Calculated properties

HSE06 predicts that BaZn₂Al [R3̄m, rhombohedral] has a single-crystal elastic constant C13 of 18.07 GPa, a single-crystal elastic constant C33 of 65.65 GPa, a single-crystal elastic constant C44 of 12.78 GPa, a VRH Poisson's ratio of 0.289, a longitudinal acoustic velocity (polycrystalline average) of 3.700 km/s and a polycrystalline shear wave velocity of 2.014 km/s.
PBEsol predicts that ScTaO₄ [I4₁md, tetragonal] has a single-crystal elastic constant C13 of 136.9 GPa, a single-crystal elastic constant C33 of 429.4 GPa, a single-crystal elastic constant C44 of 96.56 GPa, a VRH Poisson's ratio of 0.302, a longitudinal acoustic velocity (polycrystalline average) of 7.004 km/s and a polycrystalline shear wave velocity of 3.728 km/s.
HSE06+D3(BJ) predicts that La₂SeF₂Cl₂ [R3̄m, rhombohedral] has a single-crystal elastic constant C13 of 22.11 GPa, a single-crystal elastic constant C33 of 40.33 GPa, a single-crystal elastic constant C44 of 18.62 GPa and a VRH Poisson's ratio of 0.269.
PBEsol predicts that MgSc₂Se₄ [I4̄2m, tetragonal] has a single-crystal elastic constant C13 of 19.32 GPa, a single-crystal elastic constant C33 of 29.57 GPa, a single-crystal elastic constant C44 of 10.91 GPa and a VRH Poisson's ratio of 0.357.